Calculated properties

r2SCAN+rVV10 run on BiCuHgS3 (R3m) finished: calculated band gap = 0.30 eV
r2SCAN+rVV10 run on Bi2PbO6 (P-31m) finished: magnetic moment = 0.00 μB per atom